Computed values

| formula | case | functional | remark | log10 of the net rate per site in s⁻¹ at 150 °C, for this reaction in the absence of competing ones | log10 of the net rate per site in s⁻¹ at 250 °C, for this reaction in the absence of competing ones | log10 of the net rate per site in s⁻¹ at 350 °C, for this reaction in the absence of competing ones | log10 of the net rate per site in s⁻¹ at 450 °C, for this reaction in the absence of competing ones |
|---|---|---|---|---|---|---|---|
| NH2-functionalized α-cristobalite SiO2(101) (4.9 groups nm⁻²) | reaction N-H* + HfCl4 → N-HfCl3* + HCl, lateral cell area 1.63 nm², under 10 Pa of gas | transition-state theory on ωB97M-V//r2SCAN+rVV10 | r2SCAN+rVV10 missed its lab check on sticking probabilities; the slab has a lower form; the surface is metastable, as it has a lower form | -2.6 | 0.1 | 1.8 | 1.8 |